First-principles data

[r²SCAN+rVV10] defective BaZrO₃ in the perovskite structure with 1 O vacancy and 2 Ba-site Na per 8 f.u., lowest-energy ordering found, stress-free Pmm2 structure (remark: not checked against measurements): fractional contribution of oxygen to the valence band edge = 0.99, normalized projection of the CBM onto Zr atoms = 0.52, normalized projection of the CBM onto O atoms = 0.33, normalized projection of the CBM onto Ba atoms = 0.14
[r²SCAN+rVV10] 8-formula-unit SrTiO₃ perovskite supercell with 6 Ca substituted for Sr and 6 Zr for Ti, one quasirandom arrangement, vanishing stress tensor, sp. gr. P1 (remark: not checked against measurements): fractional contribution of oxygen to the valence band edge = 0.96, normalized projection of the CBM onto Ti atoms = 0.74, normalized projection of the CBM onto Zr atoms = 0.14, normalized projection of the CBM onto O atoms = 0.10
[r²SCAN+rVV10] perovskite (BaZrO₃)_8 cell with Zn occupying 1 and Ta occupying 2 of the Zr positions, most stable configuration found, cell and ions fully relaxed, P4/mmm symmetry (remark: not checked against measurements; its symmetry isn't settled): fractional contribution of oxygen to the valence band edge = 0.75, fractional contribution of zinc to the valence band edge = 0.21, normalized projection of the CBM onto Zr atoms = 0.52, normalized projection of the CBM onto Ta atoms = 0.39, normalized projection of the CBM onto O atoms = 0.06
[r²SCAN+rVV10] perovskite (CaTiO₃)_8 cell with Bi occupying 1 and Li occupying 1 of the Ca positions, lowest-energy configuration found, zero stress, space group Pm (remark: not checked against measurements): fractional contribution of oxygen to the valence band edge = 0.79, fractional contribution of bismuth to the valence band edge = 0.17, normalized projection of the CBM onto Ti atoms = 0.95
[r²SCAN+rVV10] lutetium- and fluorine-doped TiO₂ anatase (1 Lu in place of titanium and 1 F in place of oxygen in 16 formula units), lowest-energy configuration found, zero stress, space group Pm (remark: not checked against measurements; 4f levels left out): fractional contribution of oxygen to the valence band edge = 0.96, normalized projection of the CBM onto Ti atoms = 0.97
[r²SCAN+rVV10] 8-formula-unit BaTiO₃ perovskite supercell with 2 Sr substituted for Ba and 2 Zr for Ti, SG Cm, 1 SQS cell, unstressed (remark: not checked against measurements): fractional contribution of oxygen to the valence band edge = 0.99, normalized projection of the CBM onto Ti atoms = 0.82, normalized projection of the CBM onto Zr atoms = 0.09, normalized projection of the CBM onto O atoms = 0.06